r2SCAN meta-GGA predicts that Cs2KRbO4Cl2 [Cm] has an avg. distance from Rb to its 7 NNs of 3.088 Å and an avg. distance from K to its 7 NNs of 2.980 Å.